According to r2SCAN + T-matrix and Boltzmann transport, a substitutional I atom in cubic diamond (carbon) (charge +1, defect conc. 1E20 cm-3, w/o free-carrier scattering) (remark: this method missed its lab check on dopants that give free carriers) has a mean phonon-defect scattering rate (4 THz) of 17 ns⁻¹, a mean phonon-defect scattering rate (6 THz) of 1100 ns⁻¹, a mean phonon-defect scattering rate (8 THz) of 200 ns⁻¹, a mean phonon-defect scattering rate (12 THz) of 130 ns⁻¹, a mean phonon-defect scattering rate (16 THz) of 160 ns⁻¹ and a mean phonon-defect scattering rate (24 THz) of 170 ns⁻¹.
According to HSE06 (partly with r2SCAN force constants) + T-matrix and Boltzmann transport, S at the C position in 4H-silicon carbide (polytype 4H, site C_h, charge state 0, N_def = 1E20 cm^-3) (remark: the same calculation in r2SCAN missed its lab check; from a small supercell, whose images affect the defect strongly) has a mean phonon-defect scattering rate (2 THz) of 0.15 ns⁻¹, a mean phonon-defect scattering rate (3 THz) of 0.89 ns⁻¹, a mean phonon-defect scattering rate (4 THz) of 3.4 ns⁻¹, a mean phonon-defect scattering rate (6 THz) of 40 ns⁻¹, a mean phonon-defect scattering rate (8 THz) of 170 ns⁻¹ and a mean phonon-defect scattering rate (12 THz) of 97 ns⁻¹.
At the r2SCAN + T-matrix and Boltzmann transport level, Si at the Zn position in wurtzite zinc oxide (P6₃mc, #186) (charge +2, defect conc. 1E20 cm-3, w/o free-carrier scattering) (remark: this method missed its lab check on dopants that give free carriers; the defect's scattering is probably a little low) shows a mean phonon-defect scattering rate (1.5 THz) of 1.8 ns⁻¹, a mean phonon-defect scattering rate (2 THz) of 5.9 ns⁻¹, a mean phonon-defect scattering rate (3 THz) of 65 ns⁻¹ and a mean phonon-defect scattering rate (4 THz) of 82 ns⁻¹.
According to PBEsol (partly with r2SCAN force constants) + T-matrix and Boltzmann transport, Cl at the O position in periclase (magnesium oxide) (charge +1, defect conc. 1E20 cm-3, w/o free-carrier scattering) (remark: the same calculation in r2SCAN missed its lab check on dopants that give free carriers; the defect's scattering is probably a little low) has a mean phonon-defect scattering rate (2 THz) of 0.13 ns⁻¹, a mean phonon-defect scattering rate (3 THz) of 0.77 ns⁻¹, a mean phonon-defect scattering rate (4 THz) of 3.1 ns⁻¹, a mean phonon-defect scattering rate (6 THz) of 47 ns⁻¹, a mean phonon-defect scattering rate (8 THz) of 150 ns⁻¹ and a mean phonon-defect scattering rate (12 THz) of 190 ns⁻¹.
At the HSE06 (partly with r2SCAN force constants) + T-matrix and Boltzmann transport level, Er at the Ga position in monoclinic gallium oxide (octahedral Ga site, neutral charge state, defect concentration 1 × 10²⁰ cm⁻³) (remark: the same calculation in r2SCAN missed its lab check) shows a mean phonon-defect scattering rate (1.5 THz) of 5.0 ns⁻¹, a mean phonon-defect scattering rate (2 THz) of 78 ns⁻¹, a mean phonon-defect scattering rate (3 THz) of 91 ns⁻¹, a mean phonon-defect scattering rate (4 THz) of 67 ns⁻¹ and a mean phonon-defect scattering rate (6 THz) of 53 ns⁻¹.
At the PBEsol (partly with r2SCAN force constants) + T-matrix and Boltzmann transport level, Ti at the Ga position in cubic gallium phosphide (charge +1, defect conc. 1E20 cm-3, w/o free-carrier scattering) (remark: the same calculation in r2SCAN missed its lab check on dopants that give free carriers; the defect's scattering is probably a little low; from a small supercell, whose images affect the defect strongly) shows a mean phonon-defect scattering rate (0.5 THz) of 0.035 ns⁻¹, a mean phonon-defect scattering rate (1 THz) of 0.68 ns⁻¹, a mean phonon-defect scattering rate (1.5 THz) of 4.8 ns⁻¹, a mean phonon-defect scattering rate (2 THz) of 23 ns⁻¹ and a mean phonon-defect scattering rate (3 THz) of 54 ns⁻¹.
At the r2SCAN + T-matrix and Boltzmann transport level, Pt at the Zn position in indium gallium zinc oxide (R3m, #160) (ordered structure, charge state +2, 2 unpaired electrons, free-carrier scattering neglected, defect concentration 1 × 10²⁰ cm⁻³) (remark: this method missed its lab check on dopants that give free carriers; the defect's scattering is probably a little low; leaves out scattering by the defect's spin or reorientation; the real, disordered material conducts heat much less well) shows a mean phonon-defect scattering rate (0.5 THz) of 0.49 ns⁻¹, a mean phonon-defect scattering rate (1 THz) of 78 ns⁻¹, a mean phonon-defect scattering rate (1.5 THz) of 57 ns⁻¹, a mean phonon-defect scattering rate (2 THz) of 29 ns⁻¹, a mean phonon-defect scattering rate (3 THz) of 60 ns⁻¹ and a mean phonon-defect scattering rate (4 THz) of 82 ns⁻¹.
According to PBEsol (partly with r2SCAN force constants) + T-matrix and Boltzmann transport, Si at the Al position in zincblende aluminum phosphide (charge +1, defect conc. 1E20 cm-3, w/o free-carrier scattering) (remark: the same calculation in r2SCAN missed its lab check on dopants that give free carriers; the defect's scattering is probably a little low) has a mean phonon-defect scattering rate (1 THz) of 0.016 ns⁻¹, a mean phonon-defect scattering rate (1.5 THz) of 0.090 ns⁻¹, a mean phonon-defect scattering rate (2 THz) of 0.37 ns⁻¹, a mean phonon-defect scattering rate (3 THz) of 6.2 ns⁻¹, a mean phonon-defect scattering rate (4 THz) of 27 ns⁻¹ and a mean phonon-defect scattering rate (6 THz) of 62 ns⁻¹.
According to HSE06 (partly with r2SCAN force constants) + T-matrix and Boltzmann transport, Nb at the Si position in zincblende Ge₀.₅Si₀.₅ (F-43m, #216) (ordered structure, charge state -1, 2 unpaired electrons, free-carrier scattering neglected, defect concentration 1 × 10²⁰ cm⁻³) (remark: the same calculation in r2SCAN missed its lab check on dopants that give free carriers; leaves out scattering by the defect's spin or reorientation; from a small supercell, whose images affect the defect strongly; the real, disordered material conducts heat much less well) has a mean phonon-defect scattering rate (0.5 THz) of 0.044 ns⁻¹, a mean phonon-defect scattering rate (1 THz) of 0.85 ns⁻¹, a mean phonon-defect scattering rate (1.5 THz) of 8.1 ns⁻¹, a mean phonon-defect scattering rate (2 THz) of 240 ns⁻¹, a mean phonon-defect scattering rate (3 THz) of 140 ns⁻¹ and a mean phonon-defect scattering rate (4 THz) of 88 ns⁻¹.
According to r2SCAN + T-matrix and Boltzmann transport, a vacant Al lattice site in w-aluminum nitride (charge -3, defect conc. 1E20 cm-3, w/o free-carrier scattering) (remark: this method missed its lab check on dopants that give free carriers; the defect's scattering is probably a little low; a lower structure may have been missed; this charge state may not be the stable one) has a mean phonon-defect scattering rate (2 THz) of 1.4 ns⁻¹, a mean phonon-defect scattering rate (3 THz) of 8.8 ns⁻¹, a mean phonon-defect scattering rate (4 THz) of 100 ns⁻¹, a mean phonon-defect scattering rate (6 THz) of 140 ns⁻¹, a mean phonon-defect scattering rate (8 THz) of 170 ns⁻¹ and a mean phonon-defect scattering rate (12 THz) of 140 ns⁻¹.
According to HSE06 (partly with r2SCAN force constants) + T-matrix and Boltzmann transport, Ni in an interstitial position in germanium-I (N_defect = 1E+20 cm-3, zero defect charge) (remark: the same calculation in r2SCAN missed its lab check; rough, as an atom is too loosely held to be harmonic) has a mean phonon-defect scattering rate (0.5 THz) of 0.014 ns⁻¹, a mean phonon-defect scattering rate (1 THz) of 0.31 ns⁻¹, a mean phonon-defect scattering rate (1.5 THz) of 12 ns⁻¹, a mean phonon-defect scattering rate (2 THz) of 39 ns⁻¹, a mean phonon-defect scattering rate (3 THz) of 65 ns⁻¹ and a mean phonon-defect scattering rate (4 THz) of 25 ns⁻¹.
According to r2SCAN + T-matrix and Boltzmann transport, Cr at the B position in cubic boron nitride (defect density 1e20 cm-3, +1 charge state, 2 unpaired spins, electron-phonon scattering not included) (remark: this method missed its lab check on dopants that give free carriers; the defect's scattering is probably a little low; leaves out scattering by the defect's spin or reorientation) has a mean phonon-defect scattering rate (3 THz) of 0.63 ns⁻¹, a mean phonon-defect scattering rate (4 THz) of 2.9 ns⁻¹, a mean phonon-defect scattering rate (6 THz) of 95 ns⁻¹, a mean phonon-defect scattering rate (8 THz) of 370 ns⁻¹, a mean phonon-defect scattering rate (12 THz) of 79 ns⁻¹ and a mean phonon-defect scattering rate (16 THz) of 100 ns⁻¹.
According to r2SCAN + T-matrix and Boltzmann transport, C at the Al position in sapphire (alumina) (1×10²⁰ cm⁻³ defects in the +1 charge state, C displaced from the lattice site on relaxation, without phonon–carrier scattering) (remark: this method missed its lab check on dopants that give free carriers; the defect's scattering is probably a little low) has a mean phonon-defect scattering rate (2 THz) of 1.5 ns⁻¹, a mean phonon-defect scattering rate (3 THz) of 7.5 ns⁻¹, a mean phonon-defect scattering rate (4 THz) of 24 ns⁻¹, a mean phonon-defect scattering rate (6 THz) of 170 ns⁻¹, a mean phonon-defect scattering rate (8 THz) of 200 ns⁻¹ and a mean phonon-defect scattering rate (12 THz) of 210 ns⁻¹.
According to HSE06 (partly with r2SCAN force constants) + T-matrix and Boltzmann transport, interstitial N in zinc-blende GaAs (F-43m) (charge -1, no free-carrier scattering, 1e20 defects/cm³) (remark: the same calculation in r2SCAN missed its lab check on dopants that give free carriers; the defect's scattering is probably a little low; from a small supercell, whose images affect the defect strongly; rough, as an atom is too loosely held to be harmonic) has a mean phonon-defect scattering rate (0.5 THz) of 0.21 ns⁻¹, a mean phonon-defect scattering rate (1 THz) of 8.1 ns⁻¹, a mean phonon-defect scattering rate (1.5 THz) of 130 ns⁻¹, a mean phonon-defect scattering rate (2 THz) of 73 ns⁻¹, a mean phonon-defect scattering rate (3 THz) of 51 ns⁻¹ and a mean phonon-defect scattering rate (4 THz) of 16 ns⁻¹.
According to r2SCAN + T-matrix and Boltzmann transport, Ge at the As position in zincblende aluminum arsenide (F-43m, #216) (charge -1, defect conc. 1E20 cm-3, w/o free-carrier scattering) (remark: this method missed its lab check on dopants that give free carriers; the defect's scattering is probably a little low; the change in the bonds probably reaches beyond the atoms calculated) has a mean phonon-defect scattering rate (0.5 THz) of 0.0014 ns⁻¹, a mean phonon-defect scattering rate (1 THz) of 0.024 ns⁻¹, a mean phonon-defect scattering rate (1.5 THz) of 0.13 ns⁻¹, a mean phonon-defect scattering rate (2 THz) of 0.61 ns⁻¹, a mean phonon-defect scattering rate (3 THz) of 15 ns⁻¹ and a mean phonon-defect scattering rate (4 THz) of 12 ns⁻¹.
According to r2SCAN + T-matrix and Boltzmann transport, a vacant In lattice site in c-indium oxide (C2 site of the In sublattice, net charge -3, 1x10^20 defects per cm^3, ignoring scattering by free electrons and holes) (remark: this method missed its lab check on dopants that give free carriers; the defect's scattering is probably a little low; the change in the bonds probably reaches beyond the atoms calculated; a lower structure may have been missed; this charge state may not be the stable one) has a mean phonon-defect scattering rate (0.5 THz) of 0.15 ns⁻¹, a mean phonon-defect scattering rate (1 THz) of 2.3 ns⁻¹, a mean phonon-defect scattering rate (1.5 THz) of 12 ns⁻¹, a mean phonon-defect scattering rate (2 THz) of 37 ns⁻¹, a mean phonon-defect scattering rate (3 THz) of 94 ns⁻¹ and a mean phonon-defect scattering rate (4 THz) of 110 ns⁻¹.